Computed values

According to DFT-HSE06, the Zn5Co2La (010) surface in Immm (3.6 Å film) has an E_vac − EF of 3.7 eV.
According to r2SCAN+rVV10, the Rh3Mn2Mg (110) surface in P4/mmm (8.5 Å film) has an E_vac − EF of 4.5 eV.
According to DFT-PBEsol, the (100) surface of Co4Ni in C2/m (3.5 Å film) has an E_vac − EF of 4.6 eV.
According to DFT-PBEsol, the AuAsTe (001) surface in C2/m (13.1 Å film) has an E_vac − EF of 4.5 eV.
At the DFT-PBEsol level, the CoZr3Si2 (100) surface in Pnma (10.5 Å film) shows an E_vac − EF of 4.0 eV.
At the vdW-DF-cx level, the (001) surface of Ir2Ni in I4/mmm (10.8 Å film) shows an E_vac − EF of 5.6 eV.
At the DFT-r2SCAN level, the AlCuNi (001) surface in Cmcm (3.8 Å film) shows an E_vac − EF of 4.7 eV.
At the DFT-HSE06 level, the (110) surface of SrNiIn4 in Cmcm (4.3 Å film) shows an E_vac − EF of 3.6 eV.